r2SCAN-D4//ωB97X-D3(BJ) gives the gas-phase dissociation InH(NH2) → In(NH2) + H (remark: not checked against measurements) a bond dissociation energy at 0 K of 1.18 eV. r2SCAN-D4//ωB97X-D3(BJ) predicts that the gas-phase dissociation Ta(NMe2)4 → Ta(NMe2)3 + NMe2 (remark: not checked against measurements) has a bond dissociation energy at 0 K of 3.45 eV.